With DFT (r2SCAN), we obtain for AlAs (F-43m) with O on 6.25% of the As sites (1.4×10²¹ cm⁻³) (periodic array of neutral dopants, at the undoped r2SCAN lattice, site symmetry 3m, no spin-orbit coupling) (remark: not checked against measurements; other states lie between the host-like edges) a calculated shift in bandgap energy from the undoped to the doped crystal (host-like band edges) of 0.152 eV.
Calculations on one Xe atom on free-standing monolayer h-BN with a 16-atom hole (four rings, fused as in pyrene) whose 10 rim atoms each carry one H (the relaxed defect's two sides differ, and one is called the upper) with HSE06-D3(BJ) on r2SCAN+rVV10 geometries (remark: r2SCAN+rVV10 missed its lab check on the few such cases measured; partly strain, at r2SCAN+rVV10's lattice constant; only a gas that has settled in a well meets a barrier) yield a ΔETS for permeation (vs. free gas) of -0.173 eV.
With r2SCAN+rVV10, we obtain for an O atom (bonded to C, and to 2 Hf of the surface) of intact adsorbed Cr(CO)6 on hydroxylated m-HfO2(-111) with terminal and bridging OH coverages of 2.3 and 2.3 nm⁻² (adsorbed at a surface density of 0.76 × 10¹⁴ per cm²) (remark: a bond of the surface opens) an O–C bond length of 1.32 Å, a d_min(O_ads–Hf_surf) of 2.11 Å, a longest adsorbate–surface O–Hf bond of 2.29 Å and a vertical position with respect to the top non-H surface atom prior to adsorption of -0.7 Å.
With hybrid DFT (HSE06), we obtain for a Ti substitutional on Hf next to a Mg substitutional on Hf in HZO (HfZrO4) [Pc, monoclinic] (ferroelectric orthorhombic phase with alternating (001) planes of Hf and Zr, q = -1, S = 1/2, near-C1 symmetry) (remark: this charge is never the stable one) a total net spin on hafnium atoms of -0.01 electrons, a total net spin on magnesium atoms of -0.01 electrons, a total net spin on oxygen atoms of 1.03 electrons, a total net spin on titanium atoms of 0.00 electrons and a total net spin on zirconium atoms of -0.02 electrons.
Calculations on the reaction Ti(CH3CH(CH3)O)4(g) + 2 Al(N(CH3)2)3(g) → TiAl(s) + AlH(N(CH3)2)2(g) + 4 CH3CHCH2(g) + 4 HCN(g) + 4 CO(g) + 23/2 H2(g) with ωB97M-V with measured sublimation enthalpies and rev-vdW-DF2's formation energy of the solid (remark: this method missed its lab check) yield a ΔH(298 K) of reaction of 19.38 eV.
Calculations on an O atom (in C4H10O2Si; bonded to C and Si; accepting an H bond from O; one of 2 alike) of the adsorbed product of the step O-H* + O-Si(OEt)3* → (O)2Si(OEt)2* + EtOH (earlier: Si(OEt)4 binds at O-H and loses OEt as EtOH) on (0001)-oriented α-Al2O3 with its surface hydroxylated to 15.3 bridging OH per nm² (adsorbed at a surface density of 0.73 × 10¹⁴ per cm²) with HSE06 ΔSCF on r2SCAN+rVV10 geometries (remark: its lab check passed, but had no case like this; the product may have lower forms) yield a binding energy Eb of the oxygen 1s level with respect to the vacuum level of the surface without adsorbates (calibrated to one measured line) of 536.62 eV and an EB(O 1s) − EB(substrate O 1s) of 2.46 eV.
With r2SCAN molecular dynamics, we obtain for the recoil ejection of Pt from the surface of bare Pt(111) (kick along the outward normal to the Pt atom, which has 9 Pt-Pt bonds to the surface and is outermost, 0.80 nm² cell at 0 K, one trajectory after a recoil of 7.781 eV) an E⊥(Pt) at t = 21.26 fs of 7.18 eV, an E⊥(Pt) at t = 38.55 fs of 6.31 eV, an E⊥(Pt) at t = 61.22 fs of 4.93 eV, an E⊥(Pt) at t = 82.81 fs of 3.65 eV, an E⊥(Pt) at t = 114.23 fs of 2.22 eV and an E⊥(Pt) at t = 150.23 fs of 1.33 eV.
Calculations on the reaction O-W(NtBu)2(NMe2)* + H2O + H2O → O-W(NtBu)2(OH)* + HNMe2 + H2O (co-reactant's ligand exchange; following O-H* + W(NtBu)2(NMe2)2 → O-W(NtBu)2(NMe2)* + HNMe2; the grafted W is bonded to one O of the surface) on (101) face of α-cristobalite (SiO2) bearing 4.9 single silanols (≡Si–OH) per square nanometre (simulation box cross-sectional area: 1.63 nm2) with transition-state theory on HSE06-D3(BJ)//r2SCAN+rVV10 (remark: r2SCAN+rVV10 missed its lab check on barriers; the products lie above the transition state) yield a log10 surface reaction rate constant (s⁻¹, from the adsorbed state, 100 °C) of 5.3, a log10 surface reaction rate constant (s⁻¹, from the adsorbed state, 200 °C) of 6.2, a log10 surface reaction rate constant (s⁻¹, from the adsorbed state, 300 °C) of 6.7 and a log10 surface reaction rate constant (s⁻¹, from the adsorbed state, 400 °C) of 7.1.
With DD-r2SCAN, we obtain for substitutional Al next to substitutional Al in diamond cubic silicon (net spin moment: 1 μB for charge -1, 0 μB for charge -2) (remark: the pair isn't bound at some charges; such values missed their lab check) a Franck-Condon photoionization energy for electron release from charge -2 of 0.28 eV and a vertical emission energy for recombination of a valence band hole with the defect in charge state -2 of 0.87 eV.
Calculations on an isolated 1.3 nm thick (110) slab of scandium trialuminide (Al3Sc) [Pm-3m, cubic] (9 atomic layers thick, Al-terminated top and bottom, top side covered with 4.2 ordered O adatoms per nm², current in the [1-10] direction at 300 K) with PBEsol on rescaled r2SCAN geometries (remark: not checked against measurements) yield a ballistic conductance per unit width at E − EF = -0.2 eV of 5.10 G₀/nm, a ballistic conductance per unit width at E − EF = -0.1 eV of 6.13 G₀/nm, a ballistic conductance per unit width at E − EF = +0.1 eV of 5.18 G₀/nm and a ballistic conductance per unit width at E − EF = +0.2 eV of 4.89 G₀/nm.
With PBEsol on r2SCAN+rVV10 geometries, we obtain for an unsupported (001) nanosheet comprising 6 cationic layers of m-HfO2 (P21/c) (2×1 cell, bare, 1 Y_Hf + 1 H_i per 53 Å² cell, dopants in the second cation layer) (remark: not checked against measurements; includes a move of the H to the surface) a solution energy for uptake of bixbyite Y2O3 and H2O and release of monoclinic HfO2 of -0.771 eV per Y and a change in E_vac(dopant side) − E_vac(far side) due to doping of -0.96 eV.
With HSE06-D3(BJ) on r2SCAN+rVV10 geometries, we obtain for a single PtSe2 sheet on a polar monolayer In2Te3 substrate of the α-In2Se3 structure type (2×2/√3×√3 stacking, 30° rotation, mismatch taken up by the polar layer, its sixfold-coordinated side facing PtSe2 and its dipole pointing away) (remark: not checked against measurements) an electrostatic potential jump across the slab, top minus bottom vacuum of -1.099 V.